Crystal	Symmetry	Method	Permittivity at 633 nm (ε1)	Permittivity at 633 nm (ε2)
NpAl2	Fd-3m	r²SCAN	-3.3	24
monoclinic YSc2HfAs4	No. 10	r²SCAN	9.6	9.7
monoclinic Ca3Ag2Sn4	No. 12	r²SCAN	10	16
trigonal ScTiBe2Si2	No. 164	r²SCAN	4.3	18
orthorhombic PdAu2Bi	No. 59	r²SCAN	-9.6	22
trigonal ZrTi3In2N2	No. 156	r²SCAN	1.6	22
orthorhombic Ag3Au3In2	No. 47	r²SCAN	-20	12
Ca4PtCu	C2/c	r²SCAN	-10	8.0
LaIrGe2	Cmcm	r²SCAN	0.03	15
La2Ir3Si5	Ibam	r²SCAN	4.5	13
tetragonal Th2Ru6C5	No. 127	r²SCAN	3.5	21
La3Pd4As4	Immm	r²SCAN	4.9	15
orthorhombic Ag2Au3In	No. 59	r²SCAN	-19	7.1
orthorhombic zinc monoantimonide (ZnSb)	No. 44	r²SCAN+rVV10	4.6	5.3
Y6Mg23Si	Fm-3m	r²SCAN	-9.4	23
orthorhombic V3AsN	No. 63	r²SCAN	2.4	24
hexagonal Zr2Co3Ga	No. 194	r²SCAN	3.6	27
tetragonal Sr2La4Sn3O2	No. 139	r²SCAN	6.6	10
tetragonal Sr2MgPd4Sn3	No. 115	r²SCAN	-8.9	8.8
monoclinic Ti3AuC	No. 11	r²SCAN	-0.79	21
La2Zn3Al5	Ibam	r²SCAN	0.85	29
tetragonal Ba2Ag3SnBi4	No. 115	r²SCAN+rVV10	4.9	20
monoclinic La8ZnGa2	No. 12	r²SCAN	-10	25
tetragonal HfCo2Ni	No. 123	r²SCAN	16	35
cubic ZrFe4In	No. 216	r²SCAN	0.68	28
orthorhombic CoRhAs	No. 62	r²SCAN	5.2	20
tetragonal HfFe2P2	No. 139	r²SCAN	2.4	14
tetragonal LuRhIn5	No. 123	r²SCAN	-1.7	26
MgPd3Au	C2/c	r²SCAN	-7.3	19
Ba2AuP2	C2/m	r²SCAN+rVV10	11	11
orthorhombic Y3ScZn2	No. 26	r²SCAN	-2.2	17
cubic MgZrCuZn	No. 216	r²SCAN	-1.9	16